Simulation summary

V3S5 (P1, triclinic) / r²SCAN+U and PBEsol+U / max. thickness-shear k²: 7.3 % / maximum e_31,f of a clamped film: 1.34 C/m² / maximum thin-film energy harvesting figure of merit: 3.6 GPa